Calculated properties

## ion-pair process e⁻ + GeH2(CO) → [GeH2]⁻ + [CO]⁺ + e⁻ (gas phase)
CCSD(T)//ωB97X-D3(BJ) results
remark: not checked against measurements
reaction threshold energy from thermochemistry at 0 K: 13.56 eV

## electron-impact dissociative attachment of CHF2CHF2 gas forming CHF2CF2 and H⁻, parent molecule: 1,1,2,2-tetrafluoroethane
PBE0-D3(BJ)//ωB97X-D3(BJ) results
remark: not checked against measurements
reaction threshold energy from thermochemistry at 0 K: 3.60 eV